When MnFe3Pt2Ni2 (Amm2, No. 38) is calculated with DFT (PBEsol), the net magnetic moment μ is 1.70 μ_B/atom.